First-principles data

Formula  Symmetry  Case  Method  Result
trigonal V2C  P-3m1, #164  -  DFT-r2SCAN  K0 237 GPa
monoclinic Na2CdO2  C2/c, #15  -  r2SCAN+U  D_calc 4.23 g/cc; formation energy with respect to competing phases -13 meV per atom
tetragonal Ti4Re  I4/m, #87  -  DFT-PBE  formation energy per atom -0.19 eV per atom
orthorhombic TlCoCl3  Pnma, #62  -  DFT-HSE06  formation energy per atom -1.14 eV per atom
Sc2Ni3Be7  P6/mmm  -  DFT-r2SCAN  D_calc 4.10 g/cc; formation energy with respect to competing phases 88 meV per atom; cohesion energy 4.32 eV per atom; total density of states (TDOS) at EF 0.45 per eV per atom
hexagonal CsPaF6  P6_3/mmc, #194  -  DFT-HSE06  calculated smallest direct gap 6.89 eV
NaMn2FeO6  Pmc21  -  DFT-r2SCAN  net magnetic moment μ 0.00 Bohr magnetons per atom
half-Heusler HfRhBi  -  -  DFT-HSE06  calculated smallest direct gap 0.75 eV
orthorhombic AcTaO4  Cmc2_1, #36  -  DFT-HSE06  calculated E_gap 4.81 eV
rhombohedral ScCoAl  R-3m, #166  -  DFT-r2SCAN  formation energy per atom -0.40 eV per atom
K3Au12Si4  R3m  -  DFT-r2SCAN  net magnetic moment μ 0.00 Bohr magnetons per atom
hexagonal YZrO2N  P6_3cm, #185  -  DD-r2SCANH with spin-orbit coupling  DD-r2SCANH minimum direct gap minus fundamental gap 0.00 eV
orthorhombic VCrB  Cmcm, #63  -  DFT-r2SCAN  cell volume per atom 10.2 Å3/atom
matlockite-type BaBrF  P4/nmm  -  DFT-PBE  net magnetic moment μ 0.00 Bohr magnetons per atom
trigonal TlSc(SO4)2  P-3m1, #164  -  DFT-r2SCAN  cell volume per atom 15.9 Å3/atom
tetragonal ThSiO4  I4_1/amd, #141  temperature: 1200  PET-MAD corrected by r2SCAN  difference between the highest and lowest linear thermal expansion coefficients along the crystallographic axes over 300–1200 K, from molecular dynamics with a DFT-corrected machine-learning potential 3.1 ppm/K; abs(mean αL) over 300–1200 K 4.5 ppm/K